NaSn<sub>6</sub>Ge<sub>24</sub>MoTe<sub>32</sub> (100) [P1] | r2SCAN+rVV10 | surface formation energy 0.37 J/m^2
Nd<sub>2</sub>Li<sub>2</sub>Si<sub>3</sub> [Cmcm] | r2SCAN meta-GGA (remark: 4f moments left out) | net magnetization 0.00 μB/atom
LiRhSiO4(121) surface [Pnma] | r2SCAN meta-GGA | surface formation energy 1.49 J/m^2
HfInLiS<sub>4</sub> (111) [P4<sub>1</sub>22] | r2SCAN+rVV10 | surface formation energy 0.72 J/m^2
TaCaO<sub>3</sub> (101) [Pnma] | r2SCAN meta-GGA (remark: perhaps lowered by a distortion) | surface formation energy 1.07 J/m^2
B<sub>15</sub>PN<sub>16</sub> [Cmc2<sub>1</sub>] | HSE06+D3 | theoretical band gap E<sub>g</sub> 4.05 eV
CrHf2N4 [Fd-3m] | r2SCAN meta-GGA | E<sub>form</sub> -1.20 eV/atom
RuCd<sub>2</sub>Cl<sub>6</sub> [C2/m], H<sub>i</sub> | r2SCAN+rVV10, against HSE06's band edges | donor ionization energy 2.45 eV | acceptor charge transition level referenced to the VBM 1.58 eV | deepest defect level measured from the nearest band edge 1.48 eV | formation energy of H_i⁺ at the VBM 0.98 eV
CdAu<sub>7</sub>Pt<sub>4</sub> [P3m1] | r2SCAN meta-GGA | crystallographic density D<sub>x</sub> 18.73 g/cm^3 | decomposition energy ΔE<sub>d</sub> (compound minus competing phases) 32 meV per atom | atomization energy per atom 4.03 eV/atom | Fermi-level density of states 0.43 per eV per atom
Ta<sub>2</sub>Zr [I4/mmm] | GGA-PBEsol | K<sub>0</sub> 146 GPa
LaPaB4C2 [R-3m] | r2SCAN meta-GGA | net magnetization 0.00 μB/atom
Be<sub>3</sub>SrO<sub>4</sub> (10-10) [P-62c] | the study of adsorption in HSE06+D4 (starting from r2SCAN's structures) | HSE06-D4 E<sub>ad</sub> of F 1.36 eV
cubic CeO<sub>2</sub> | r2SCAN+U | net magnetization 0.00 μB/atom
AlGaYNdO<sub>6</sub> [P-1], F<sub>O</sub> | the study of a defect in HSE06 (on r2SCAN's structures) (remark: 4f levels left out) | dopant donor ionisation energy from the conduction-band edge calculated with HSE06 1.05 eV | defect acceptor ionization energy E<sub>A</sub> − E<sub>V</sub> calculated with HSE06 5.54 eV | deepest defect transition level measured from the nearer of the VBM and CBM (HSE06) 1.05 eV
Pd3Pt3SnSi2 [P-6] | r2SCAN meta-GGA | shear modulus μ 51 GPa | Young's modulus E 140 GPa
Gd<sub>2</sub>O<sub>6</sub>S [C2/c] | r2SCAN meta-GGA | lowest optical phonon frequency at Γ 80 cm^-1
Zr<sub>3</sub>Sc<sub>8</sub>Na<sub>3</sub>S<sub>16</sub> [R3m] | r2SCAN meta-GGA | crystallographic density D<sub>x</sub> 3.40 g/cm^3 | decomposition energy ΔE<sub>d</sub> (compound minus competing phases) 49 meV per atom | atomization energy per atom 5.34 eV/atom | Fermi-level density of states 0.21 per eV per atom
NdLa<sub>2</sub>O<sub>4</sub> [P3m1] | r2SCAN meta-GGA (remark: 4f moments left out; the magnetic order is undecided) | largest local moment 0.12 Bohr magnetons | spontaneous magnetization 0.08 T
Ta4GaC3 [P63/mmc] | r2SCAN meta-GGA | net magnetization 0.00 μB/atom
Al<sub>5</sub>ZnIr<sub>6</sub> (201) [Cmmm] | r2SCAN meta-GGA | r2SCAN molecular adsorption energy of H<sub>2</sub>O -0.53 eV
Li<sub>3</sub>As<sub>4</sub>O<sub>12</sub> [C2/m] | r2SCAN+rVV10 | E<sub>form</sub> -1.45 eV/atom
Re<sub>2</sub>La<sub>5</sub>Si<sub>2</sub>Sb<sub>2</sub>O<sub>3</sub>Br [P4/nmm] | r2SCAN+rVV10 | E<sub>form</sub> -2.00 eV/atom
BaCd18Zn17Se36 [I-42m] | r2SCANh | volume 26.1 Å³/atom
AgNdS<sub>2</sub> (0001) [R-3m] | r2SCAN+rVV10 | surface formation energy 0.44 J/m^2